Simulation summary

Crystal, Symmetry, System, Theory, Remark, Result
tetragonal Mn2Fe5Co, I4/mmm, -, optPBE-vdW, -, N(E) within ~0.4 eV of EF 1.259 states/eV per atom; spin polarisation near the Fermi level 30.05 %; maximum local spin moment 2.291 μ_B
trigonal Y4CNS2, P-3m1, "S_N^{0} defect, 32-atom host supercell, chemical potentials taken from the elemental phases", PET-OMAD-S (machine-learned potential), -, energy of formation -0.10 eV
trigonal MoVSn2S8, P3m1, -, PBEsol+DMFT, -, largest long-lived d-shell local moment in the paramagnetic state 0.743 μ_B; max. instantaneous d moment 1.906 μ_B
trigonal BaRuV2O8(10-10) surface, P-3m1, film thickness 4.8 Å, PBEsol+DMFT, -, largest long-lived d-shell local moment in the paramagnetic state 0.941 μ_B; max. instantaneous d moment 1.643 μ_B
TiCoNi2Si2, P21/m, "neutral Ni vacancy (4-fold site), 24-atom cell, from the pure elements", r2SCAN-L, doubtful: it includes the strain energy of another functional's geometry, energy of formation 1.55 eV
tetragonal Ag4Bi3SbO4S4, I4mm, -, SevenNet-l3i5+D3(BJ) (machine-learned potential), -, E_f -0.72 eV atom⁻¹
Mg2RuH6, Fm-3m, -, PBEsol+DMFT, -, largest long-lived d-shell local moment in the paramagnetic state 0.000 μ_B; max. instantaneous d moment 1.200 μ_B
LaTiSb2, P4/nmm, "(101) surface, 11.9 Å film", r2SCAN+SOC, -, work function Φ 4.07 eV
monoclinic Sn5S6, C2/m, -, DFT-PBEsol, -, lowest zone-centre optic mode frequency (negative when imaginary) 45.29 1/cm
orthorhombic Sr3Cu2O5(010) surface, Immm, film thickness 3.9 Å, MACE-MPA-0 (machine-learned potential), -, surface energy σ 0.89 J/m2
Ca3Cu2O4Br2, I4/mmm, "neutral Ca vacancy (8-fold site), 33-atom cell", r2SCAN+D3(BJ), -, average outward breathing displacement of the defect's nearest neighbours 0.109 Å; max. displacement of host atoms 0.240 Å
AlB2, P6/mmm, "Zn substituting for Al, 1 in 8", WC, -, N(E) within ~0.4 eV of EF 0.127 states/eV per atom
orthorhombic ZrNbSb(100) surface, Pnma, film thickness 11.0 Å, optB88-vdW, -, N(E) within ~0.2 eV of EF 0.749 states/eV per atom
wolframite-type MgMoO4, P2/c, "Mn substituting for Mo, 1 in 4", mTASK, -, total spin magnetic moment of the cell 1 μ_B; maximum local spin moment 2.303 μ_B
rhombohedral MgCo2BiO6, R3, "V_Co^{0} defect (site 1 of 2), simulation box of 40 atoms", DFT (r2SCAN), -, N(E) within ~0.4 eV of EF 0.174 states/eV per atom
monoclinic NbW3S4Te4, Pm, -, DFT-PBEsol, -, N(E) within ~0.4 eV of EF 0.412 states/eV per atom
CrB-type nickel monoboride, -, "Sn_Ni defect, site fraction 1/12", DFT (r2SCAN), -, N(E) within ~0.4 eV of EF 0.404 states/eV per atom
AgPS, Pnma, "Bi substituting for S, 1 in 8", DFT (r2SCAN), -, ΔE_sub 1.76 eV
CoNi3Cu2, -, "(0001) film, about 12 Å thick", PBEsol+DMFT, -, largest long-lived d-shell local moment in the paramagnetic state 1.664 μ_B; max. instantaneous d moment 1.859 μ_B
monoclinic In3GaSb4, C2, "Sb_i^{0} defect, 24-atom host supercell, chemical potentials taken from the elemental phases", hybrid DFT (HSE06), doubtful: it includes the strain energy of another functional's geometry, energy of formation 1.08 eV
rhombohedral Nb7Ir6, R-3m, "N_i^{0} defect, in the iridium-rich limit, using a cell of 52 atoms", PET-OMat-S (machine-learned potential), -, energy of formation -0.27 eV
CrIr2Rh, Ama2, "(100) surface, 8.5 Å film", MS-B86bl, -, work function Φ 5.00 eV
trigonal ScZrSnC, P-3m1, "V_Sn^{0} defect, 32-atom host supercell, chemical potentials taken from the elemental phases", PET-OMat-S (machine-learned potential), -, energy of formation 1.95 eV
hexagonal La3PdSn3Ge2(10-10) surface, P-62m, film thickness 19.8 Å, hybrid DFT (HSE06), -, calculated band gap 0.00 eV